Computed values

| crystal | case | functional | remark | result |
|---|---|---|---|---|
| reaction Cu(hfac)(cod)* → Cu(CF3C(O)CC(CF3)O)(cod)* + H* on Cu(111) | cod: 1,5-cyclooctadiene, hfac: hexafluoroacetylacetonate | optB88-vdW//rev-vdW-DF2 | the same calculation in rev-vdW-DF2 missed its lab check; only an estimate, as no saddle converged | ETS − EIS, with the adsorbed reactant as initial state 1.31 eV; transition-state energy referenced to the vapour-phase reactant -0.04 eV |
| amorphous InGaZnO4 cooled from the melt at 270 K/ps | O atom (neighbours Ga at 1.78 Å (which has 3 O), Ga at 1.90 Å (4 O), In at 2.26 Å (5 O); 2.83 Å from the defect) at an O vacancy (charge +2; the missing O was bonded to 1 In, 1 Ga and 2 Zn; nearest metals In at 2.2 Å, Ga at 2.4 Å, Zn at 2.4 Å, Zn at 2.5 Å and In at 3.6 Å), 1 eV smearing, energy calibration from the experimental ZnO peak position | r2SCAN with half a core hole | not checked against measurements; a learned potential made the glass | O K-edge absorption cross section at the 1st of 2 peaks 0.86 Mb; O K-edge XANES peak height (absolute cross section, 2nd of 2 peaks) 1.35 Mb |
| amorphous SiO2 with 4.1 OH per nm² | reaction O-[C3H9Si]* + MoOCl4 → O-MoCl4(O[C3H9Si])* at a full inhibitor layer of (dimethylamino)trimethylsilane (bound by SiMe3(NMe2) + H* → SiC3H9* + C2H7N; 2.8 per nm²), 1.45 nm² cell | r2SCAN+rVV10 | one patch of a glass that a learned potential made; the slab has a lower form | shorter active Si-O distance in the transition state 1.94 Å; d_long(Si-O) of the reacting pairs at the TS 2.29 Å; reacting Mo-O distance at the transition state 2.06 Å |
| BC_ad → B_ad + Cad on molybdenum (110) | - | r2SCAN+rVV10//rev-vdW-DF2 | the same calculation in rev-vdW-DF2 missed its lab check | ETS − EIS, with the adsorbed reactant as initial state 1.26 eV |
| diamond cubic Si | interstitial ruthenium (Ru_i), net charge 0, total spin 1, approximate point group Td | DD-PBE0 on HSE06 geometries | - | integrated spin density summed over all Ru sites 0.93 electrons; integrated spin density summed over all Si sites 1.07 electrons |
| pristine β-Si3N4(0001) | etch step CH3F(g) → CH3 (on 1 N) + F (on 1 Si) (CH3F breaking its C-F bond), in-plane cell area of 1.50 nm² | RPBE//r2SCAN+rVV10 | not checked against measurements; the surface is metastable, as it has a lower form | ΔE_ads prior to reaction (< 0 when bound) -0.41 eV; reaction energy ΔEr (product relative to isolated reactants) -3.46 eV |
| unsupported 8-cation-layer HfO2 (011) slab cleaved from the monoclinic P21/c phase | HCl uptake: 3 per 37 Å² per face | one-shot HSE06 on r2SCAN+rVV10 orbitals and geometries | not checked against measurements; some molecules are loosely bound and turn easily; sensitive to the arrangement of H; the k-mesh can miss a band edge | bulk-referenced electron affinity (average of the two surfaces) 3.75 eV |
| an isolated pair of neutral Al and K atoms | lowest electronic state found, relative to the separate atoms | scalar-relativistic PBE0 | not checked against measurements | two-body interaction energy at 0.9 Å separation 113.3 eV; two-body interaction energy at 1 Å separation 79.49 eV; two-body interaction energy at 1.1 Å separation 54.27 eV; two-body interaction energy at 1.2 Å separation 36.84 eV; two-body interaction energy at 1.3 Å separation 25.18 eV; two-body interaction energy at 1.4 Å separation 17.46 eV |
| a-InGaZnO (In:Ga:Zn = 1:1:2) | O atom (bonded to 1 In and 2 Ga at 1.87 to 2.03 Å), undefected host, quenched structure no. 4 | HSE06 on r2SCAN geometries | such values missed their lab check; a learned potential made the glass | NQCC C_Q for ¹⁷O 5.81 MHz |
| hydroxyl-terminated α-Al2O3(0001) (15.3 μ-OH/nm²) | band of the Si-O stretch of O bonded to two Al and Si (mixed with the skeletal bend at Si bonded to two C, N and O; one mode per cell) at the reacting site after the step O-H* + SiMe2(NMe2)2 → O-SiMe2(NMe2)* + HNMe2, simulation cell of 1.4 nm² | r2SCAN+rVV10 | the product may have lower forms | mean internuclear distance r of the bonds taking part in the stretch 1.643 Å; Cartesian interatomic force constant along the bond 23.2 eV/Å²; assigned motion's contribution to the vibrational band 62 % |
| Te-doped m-Hf0.5Zr0.5O2 (P21/c), 6.25 cat% Te | zero external stress, random alloy modelled by one Hf15Zr15Te2O64 SQS | LDA | not checked against measurements | energy relative to the polar orthorhombic Pca2_1 phase -44.3 meV per formula unit |
| reaction Me-amd* + O* → CH3NC(CH3)NCH2* + OH* on Ru(0001) | Me-amd: N,N'-dimethylacetamidinate | rev-vdW-DF2 | - | C-H bond length in the transition state (breaking bond) 1.45 Å; dTS(H-O), forming bond 1.26 Å; absolute value of the transition-state imaginary frequency, frozen slab 1401 cm^-1; net QTAIM charge on the adsorbate in the transition state -1.14 e; ΔE_ZPE‡ for the forward reaction -0.15 eV |
| pre-addition complex of MoO2F2 with CH3OH en route to Mo(OHCH2O)(OH)F2 in the gas phase | S = 0 | r2SCAN-D4//ωB97X-D3(BJ) | not checked against measurements | enthalpy change from the free reactants at 298 K -61.9 kJ mol⁻¹ |